Simulation summary

| Crystal | Functional | Valence band step from AlAs to Si0.125Ge0.8125Sn0.0625 [eV] | Calculated band gap of Si0.125Ge0.8125Sn0.0625 [eV] | Calculated band gap of AlAs [eV] |
|---|---|---|---|---|
| Si0.125Ge0.8125Sn0.0625/AlAs on GaAs(110) | HSE06 with spin–orbit coupling | 1.247 | 0.712 | 1.969 |